Calculated properties

PBEsol predicts that neutral Ag_Cd in CeAgCd2 intermetallic in No. 225 (32 atoms/cell) has a density of states within about 0.4 eV of the Fermi level of 2.457 states/eV per atom, a spin polarisation near the Fermi level of 54.86 % and a largest spin moment on one atom of 0.663 μB.

r2SCAN predicts that a neutral Mo vacancy (site 1 of 3) in TaMo2N3 in P-31m (36-atom cell) has a mean outward shift of the defect site's first shell of neighbours of 0.060 Å and a largest shift of a host atom of 0.104 Å.